- (2×2) phase of fcc-site O on Ir(111) at 1/4 ML coverage, surface Ir atom (bonded to 9 Ir, and to F of the adsorbate; 1.2 Å below the adsorbate-free surface's top heavy atom; one of 2 alike) beside reacted F2 (split into 2 × F (on Ir)), coverage = 0.98/nm2: r2SCAN ΔSCF on r2SCAN+rVV10 geometries (remark: its lab check passed, but had no case like this; other products may be lower) Fermi-referenced Ir 4f7/2 XPS binding energy calibrated to a single measured peak 60.82 eV, Ir 4f7/2 CLS relative to the substrate component 0.01 eV, Ir 4f7/2 BE shift from the substrate line (initial-state part only) 0.01 eV, final-state (screening) contribution to the Ir 4f7/2 binding energy shift from the substrate line 0.00 eV